PET-OMat-S+D3(BJ) (machine-learned potential) predicts that SnSSe (No. 8) (ε_biax = +2% in the (001) plane) has a cell volume per atom of 24.8 Å³/atom.